formula & space group & theory & shear modulus [GPa] & Young's modulus [GPa] \\
\hline
BaAg2SiTe4 & I-42m & r²SCAN & 10 & 27 \\
cubic KPtO$_{3}$ & Pn$\bar{3}$ & r²SCAN & 46 & 119 \\
tetragonal Li$_{4}$SrO & P4/nmm & r²SCAN & 14 & 36 \\
triclinic Y$_{11}$W$_{12}$SiO$_{48}$ & P1 & r2SCAN+U & 57 & 146 \\